the cleavage of the Si–Si bond in the Si cluster model Si(SiH3)(OH)2-SiH3 by aqueous OH⁻ (no further explicit solvent waters, etchant at 1 M, associative pathway) was studied in ωB97M-V/SMD//B3LYP-D4 (remark: this method missed its lab check; with so few waters the barrier may be far off), where its Gibbs energy barrier at 25 °C (largest rise from the reactants or any minimum reached first) equals 52.3 kJ/mol and its log10 of the Eyring rate per bond in s⁻¹ (25 °C, 1 mol/L of etchant) equals 3.6.